* trigonal ZnSe2 (P-3m1): PBE+D3(BJ) average DOS within approximately ±0.2 eV of the Fermi level 0.659 states/eV per atom, Fermi-surface average of v_F 6.760 10⁵ m/s, ΔE relative to the pyrite structure 218.9 meV atom⁻¹